{"compound": "magnesium sulfide", "space_group": "P3m1, no. 156", "system": "neutral S-on-Mg antisite defect (site 7 of 8), in the magnesium-rich limit, using a cell of 64 atoms", "method": "MS2", "remark": "doubtful: it includes the strain energy of another functional's geometry", "formation energy [eV]": 8.6}
{"compound": "ordered Sn₀.₂₅Ge₀.₇₅", "space_group": "R3m, no. 160", "system": "neutral Sn-on-Ge antisite defect (next to 3 Ge and 1 Sn), in the tin-rich limit, using a cell of 28 atoms", "method": "PBE+D3(BJ)", "remark": "doubtful: it includes the strain energy of another functional's geometry", "formation energy [eV]": 0.1}
{"compound": "half-Heusler PtMgSb", "system": "neutral Sb-on-Pt antisite defect, 24-atom supercell, referenced to the pure elements", "method": "vdW-DF", "remark": "doubtful: it includes the strain energy of another functional's geometry", "formation energy [eV]": 3.0}
{"compound": "ordered W₀.₅Mo₀.₅Al₅", "space_group": "P312, no. 149", "system": "neutral Al-site vacancy (site 2 of 5), 36-atom supercell, referenced to the pure elements", "method": "PET-MAD-S 1.6 (machine-learned potential)", "formation energy [eV]": 1.7}
{"compound": "B2 ruthenium aluminide", "system": "neutral Al-site vacancy, in the ruthenium-rich limit, using a cell of 32 atoms", "method": "PET-OMat-S (machine-learned potential)", "formation energy [eV]": 2.8}
{"compound": "Sn₂Na", "space_group": "C2/m, no. 12", "system": "neutral interstitial Na, in the sodium-rich limit, using a cell of 24 atoms", "method": "r²SCAN+SOC", "remark": "doubtful: it includes the strain energy of another functional's geometry", "formation energy [eV]": 0.7}
{"compound": "NbTiZrN₃", "space_group": "Imm2, no. 44", "system": "neutral Zr-site vacancy, 30-atom supercell, referenced to the pure elements", "method": "PW91", "remark": "doubtful: it includes the strain energy of another functional's geometry", "formation energy [eV]": 2.1}
{"compound": "spinel CdLu₂S₄", "system": "neutral Cd-on-S antisite defect, 28-atom supercell, referenced to the pure elements", "method": "PET-OMat-S (machine-learned potential)", "formation energy [eV]": 4.4}
{"compound": "Zr4CN3", "space_group": "C2/m", "system": "neutral N interstitial, 32-atom cell, from the pure elements", "method": "PET-OMat-S (machine-learned potential)", "formation energy [eV]": 2.1}
{"compound": "In₃Sb₂As", "space_group": "P2₁, no. 4", "system": "neutral As-site vacancy, 24-atom supercell, referenced to the pure elements", "method": "r²SCAN+SOC", "remark": "doubtful: it includes the strain energy of another functional's geometry", "formation energy [eV]": 2.8}
{"compound": "TiBe₁₂", "space_group": "C2/m, no. 12", "system": "neutral Be-site vacancy (12-fold site), in the titanium-rich limit, using a cell of 26 atoms", "method": "PBE", "remark": "doubtful: it includes the strain energy of another functional's geometry", "formation energy [eV]": 1.5}
{"compound": "Ge11Si", "space_group": "P1", "system": "neutral Ge vacancy (site 2 of 11), 24-atom cell, Si-rich", "method": "PET-OMat-S (machine-learned potential)", "formation energy [eV]": 2.4}
{"compound": "cubic CsO₄Cl", "system": "neutral Cs-site vacancy, 24-atom supercell, referenced to the pure elements", "method": "PBE", "formation energy [eV]": 5.8}
{"compound": "NbAs2", "space_group": "I4/mmm", "system": "neutral As-on-Nb antisite, 27-atom cell, Nb-rich", "method": "r2SCAN", "remark": "doubtful: it includes the strain energy of another functional's geometry", "formation energy [eV]": 4.5}
{"compound": "WHfN₂", "space_group": "P-6m2, no. 187", "system": "neutral W-on-Hf antisite defect, 36-atom supercell, referenced to the pure elements", "method": "PBE", "formation energy [eV]": 2.8}
{"compound": "B2 AgZn", "system": "neutral Ag-site vacancy, in the silver-rich limit, using a cell of 32 atoms", "method": "r2SCAN", "remark": "doubtful: it includes the strain energy of another functional's geometry", "formation energy [eV]": 0.7}